Computed values

N-site F (FN) in h-BN (space group No. 194) was studied in DD-RSH-CAM, where its shortest F–B bond length, q = +2 equals 1.63 Å, its displacement of F from the lattice site in charge state +2 equals 0.02 Å, its shortest F–B bond length, q = 0 equals 1.32 Å, its displacement of F from the lattice site in charge state 0 equals 1.48 Å, its shortest F–B bond length, q = -1 equals 1.31 Å and its displacement of F from the lattice site in charge state -1 equals 1.66 Å.